Cu$_{16}$CdZn$_7$Si$_7$PoTe$_{32}$ (P$\bar{4}$2m) | r2SCAN with spin-orbit coupling | r²SCAN spin-splitting energy ΔE at the VBM: 0.000 meV | linear spin-splitting coefficient at the valence band maximum (r2SCAN): 0.07 eV Å | r2SCAN Rashba fraction of the VBM spin texture: 0.00 % | r²SCAN spin-splitting energy ΔE at the CBM: 2 meV | linear spin-splitting coefficient at the conduction band minimum (r2SCAN): 0.14 eV Å
Sr$_3$BSbN$_2$ (Pm$\bar{3}$m) | r2SCAN with spin-orbit coupling | r²SCAN spin-splitting energy ΔE at the VBM: 0.000 meV | linear spin-splitting coefficient at the valence band maximum (r2SCAN): 0.00 eV Å | r2SCAN Rashba fraction of the VBM spin texture: 0.00 % | r²SCAN spin-splitting energy ΔE at the CBM: 0.000 meV | linear spin-splitting coefficient at the conduction band minimum (r2SCAN): 0.00 eV Å